Task: estimate the rev-vdW-DF2 result for ScGe2SbTe5 (space group P3m1) (+3% biaxial strain in the (0001) plane).
Answer: m_h* (harmonic average over directions) 0.123 mₑ, strain energy 12.34 meV/atom and avg. in-plane stress (+ = tension) 2.196 GPa

Q: What does optB88-vdW give for WN2 (space group P-6m2) (+1% uniaxial strain along [1-100])?
A: The strain energy is 1.496 meV/atom and the σ (uniaxial, tension positive) is 4.955 GPa.